First-principles data

r2SCAN meta-GGA run on Al₄RuTaTi₂ in Pmm2, #25, Sc substituting for Ta, 1 in 4 finished: density of states within about 0.4 eV of the Fermi level = 0.646 states/eV per atom
HISS run on Rh₃CaO₄ in Pm-3n, #223, neutral missing Rh atom, 32-atom cell (remark: doubtful: the average over energy may be far from the value at the Fermi level itself, and can even change the other way) finished: density of states within about 0.4 eV of the Fermi level = 0.395 states/eV per atom